DFT results

Compound & Space group & System & Functional & Negative of the reaction energy for CO2 uptake [eV per molecule] & Relative mass taken up as CO2 in the first step [%] \\
\hline
tetragonal WCaBa2O6 & I4/m & species: CO2 & r2SCAN & 1.63 & 14.8 \\